{"compound": "monoclinic HfO2", "space_group": "No. 14", "system": "Zr(Hf)–V(O), charge +1, spin 1/2, on the O site with 3 Hf at a mean 2.08 Å, about C1 symmetry, nucleus: O with 3 Hf at 2.04 to 2.17 Å, 3.73 Å from the atom with the most spin", "method": "HSE06", "isotropic ¹⁷O hyperfine coupling a [MHz]": -8.57, "axial ¹⁷O hyperfine coupling b (A∥ = a + 2b) [MHz]": -1.60, "quadrupole coupling eQVzz/h of ¹⁷O [MHz]": 1.18, "field-gradient asymmetry η": 0.63, "net spin on the atom (in its Voronoi cell) [electrons]": 0.035, "net s spin on the atom (in its PAW sphere) [electrons]": 0.001}
{"compound": "alpha-Al2O3", "system": "Cl(O)–La(Al), charge 0, spin 1/2, about C1 symmetry, nucleus: O with 4 Al at 1.80 to 1.99 Å, 3.34 Å from the atom with the most spin", "method": "DD-PBE0 on HSE06 geometries", "remark": "this charge is never the stable one", "isotropic ¹⁷O hyperfine coupling a [MHz]": -178, "axial ¹⁷O hyperfine coupling b (A∥ = a + 2b) [MHz]": -9.29, "quadrupole coupling eQVzz/h of ¹⁷O [MHz]": 3.49, "net spin on the atom (in its Voronoi cell) [electrons]": 0.106}